Simulation summary

## La2Pt2IBr (C2/m)
vdW-DF3-opt1 results
E_mix (ref. LaPtI and LaPtBr, both P-3m1): 1.574 meV/atom